DFT results

Within DFT-r2SCAN, Cl at the Σ5 (001) twist GB in fcc Rh (one segregated atom for every 0.72 nm² of boundary) (remark: not checked against measurements) is found to have a FS segregation energy with the solute staying at the site exposed by cleavage, substitutional site in bulk Rh as zero (negative = bound) of -4.81 eV.